Calculations on oxygen-site sulfur in monoclinic hafnium dioxide (threefold O site, neutral, S relaxed off the site) with DFT-r2SCAN yield a closest S···O contact distance among O atoms adjacent to S or to its site before relaxation of 2.68 angstrom, a k<sub>stretch</sub>(S–O) for the O closest to S among those adjacent to it or to its initial site of 4.4 eV/Å², an interatomic distance from S to its 2nd nearest O among the neighbours of S and of its original site of 2.85 angstrom and a S–O stretching force constant for the 2nd nearest O atom among the neighbors of S and of its initial site of 2.9 eV/Å².
With LDA on r2SCAN+rVV10 geometries, we obtain for a short-circuited metal-ferroelectric-metal capacitor of P4mm PbTiO<sub>3</sub>(001) with RuO<sub>2</sub>-terminated SrRuO<sub>3</sub>(001) as the metal (17 cation planes thick, ending in PbO, at -1% biaxial strain, cubic perovskite SrRuO3 strained to fit the film, abrupt single-domain model) (remark: not checked against measurements; sensitive to spin; carriers spilled into the film in r2SCAN+rVV10, so barriers and fields reflect a pinned band edge, not the interface) an out-of-plane electric field in the film (negative when opposite to the polarization) of -3.9 MV/cm.
With rev-vdW-DF2, we obtain for SiF<sub>3</sub>CH<sub>3</sub>* → CH<sub>3</sub>* + SiF<sub>3</sub>* on TiSi<sub>2</sub>(021) (C49, Si-term., a < c < b) (remark: this method missed its lab check) an activation energy from the adsorbed reactant of 1.83 eV and an E<sub>TS</sub> relative to the gas-phase reactant of 1.55 eV.
With optB86b-vdW on r2SCAN geometries, we obtain for W impurity in IrO<sub>2</sub> (iridium dioxide) in P4<sub>2</sub>/mnm (rich limits set by the pure elements or spontaneous vacancies, ignoring other compounds) (remark: the same calculation in r2SCAN missed its lab check; this route is in doubt) an equilibrium E<sub>a</sub> for Ir-vacancy-assisted diffusion from the ground-state site, Ir-rich of 6.52 eV and an equilibrium activation energy for diffusion by the Ir vacancy mechanism, relative to its most stable site (O-rich limit) of 3.68 eV.
Calculations on La,Si-codoped t-HfO<sub>2</sub> (P42/nmc) with 6.25% La and 3.12% Si on the cation sublattice and 1.56% of O sites vacant for charge compensation (stress-free, one quasi-random Hf29La2SiO63 cell) with r2SCAN+rVV10 (remark: this method missed its lab check; the tetragonal cell is distorted, and is tetragonal only on average; the cell is held, and may deform if free; linear only in small fields; functionals disagree widely) yield a ⟨ε^S⟩, static relative permittivity of 84.8, a lowest principal static dielectric constant at constant strain of 21.7, a middle eigenvalue of the static dielectric tensor at fixed strain of 43.6 and a maximum principal static dielectric constant, strain-clamped of 189.1.
Calculations on a 3-atom Ti cluster on CH<sub>3</sub>-terminated Si(111), with one CH<sub>3</sub> per top-layer Si atom (lowest form found, unreacted with the surface) with rev-vdW-DF2 (remark: the same calculation in r2SCAN+rVV10 missed its lab check; rests on an intact structure that is metastable against reacting with the surface) yield an energy per atom relative to the bulk metal of 3.21 eV and a per-atom atomisation energy of the adsorbed cluster into gas-phase atoms, leaving the clean slab of 2.18 eV.
With HSE06 on r2SCAN geometries, we obtain for an O atom (bonded to 3 In; 2.66 Å from the defect) at an O vacancy holding one H (charge -1; as H on metal; the missing O was bonded to 3 In and 1 Zn; nearest metals In at 1.7 Å, In at 2.0 Å, In at 2.3 Å, In at 3.5 Å and In at 3.9 Å) in amorphous In-Ga-Zn-O (In:Ga:Zn = 10:1:1) (remark: such values missed their lab check; a learned potential made the glass; it may ionize in a larger cell; metals trap two of the electrons, and in HSE06 such forms are almost never as stable as charge +1) a ¹⁷O NMR quadrupolar coupling parameter C_Q of 5.36 MHz.
Calculations on Ru4/Pt(111) (lowest flat-lying form) with r2SCAN+rVV10 yield a minimum Ru–Ru distance within the cluster of 2.29 angstrom, a min. distance to a surface platinum atom of 2.50 angstrom, a net Bader charge of the cluster of 1.05 e, a net Hirshfeld spin moment of the cluster of 3.5 Bohr magnetons and an E<sub>adh</sub>, frozen free-cluster reference (positive = bound) of 10.78 eV.